amorphous InGaZnO4 of low density (4.75 g/cm³), Ga atom (bonded to 4 O at 1.82 to 1.88 Å) (the highest in coupling of 3 such), defect-free, quenched sample 2 by LAK on r2SCAN geometries (remark: such values missed their lab check; a learned potential made the glass) → NQCC C_Q for Ga-71 13.3 MHz
amorphous In-Ga-O with In:Ga = 1:1, Ga atom (bonded to 5 O; 3.32 Å from the defect) at an O vacancy (charge 0; the missing O was bonded to 3 In and 1 Ga; nearest metals Ga at 1.8 Å, In at 1.8 Å, In at 2.2 Å, In at 2.5 Å and Ga at 3.3 Å) by LAK on r2SCAN geometries (remark: such values missed their lab check; a learned potential made the glass) → NQCC C_Q for Ga-71 -19.3 MHz
amorphous multicomponent oxide with In, Ga and Zn cations in a mole ratio of 1:4:1, Ga atom (bonded to 5 O; to 4 O without the defect; 3.40 Å from the defect) at interstitial H (charge -1; as H on metal; nearest metals Ga at 1.6 Å, Ga at 2.5 Å, In at 2.7 Å, Ga at 2.9 Å and Ga at 3.4 Å) by LAK on r2SCAN geometries (remark: such values missed their lab check; a learned potential made the glass; usually not the lowest form at this charge) → NQCC C_Q for Ga-71 12.3 MHz
amorphous In-Ga-Zn oxide (In:Ga:Zn = 1:3:2), Ga atom (bonded to 4 O at 1.81 to 1.90 Å) (the higher in coupling of 2 such), defect-free, quenched sample 7 by r2SCAN (remark: such values missed their lab check; a learned potential made the glass) → NQCC C_Q for Ga-71 19.6 MHz, η_Q 0.26